First-principles data

DFT (LDA) gives dual cation-doped m-Hf0.5Zr0.5O2 (P21/c) with Y on 6.25% and Ga on 6.25% of cation sites and charge-compensating vacancies on 3.12% of O sites (stress-free, one quasi-random Hf14Zr14Y2Ga2O62 cell) (remark: not checked against measurements) an energy relative to the polar Pca21 phase of -25.5 meV per formula unit.
HSE06 ΔSCF on HSE06+D3(BJ) geometries predicts that an O atom (bonded to 1 H at 0.96 Å and 1 Al at 1.76 Å with an angle of 114°; 1.1 Å into the amorphous Al2O3 from the interface) in a stack of single-layer WSe2 with an amorphous Al2O3 overlayer (remark: atoms' shifts narrowly missed their lab check; one small model of the interface) has a core-level O 1s binding-energy shift (relative to the mean line inside the amorphous Al2O3) of -0.27 eV.